compound & space group & method & shortest I-Zn distance [Å] \\
\hline
ZnI2 & I41/acd & rev-vdW-DF2 & 2.630 \\